First-principles data

Crystal & System & Theory & Remark & E$_a$,rev (from separately adsorbed products) [eV] & Apparent activation energy relative to the gas-phase reactant [eV] & Transition-state destabilisation relative to the clean surface, both energies referenced to the gas (positive = less stable) [eV] \\
\hline
the reaction SiH2I2* → SiH2I* + I* on Ni-terminated δ-Ni2Si(100) (axes b < a < c) precovered with 5.7 Cl per nm² & 1.05 nm² cell & rev-vdW-DF2 & this method missed its lab check on clean surfaces' barriers & 1.54 & -1.16 & 1.18 \\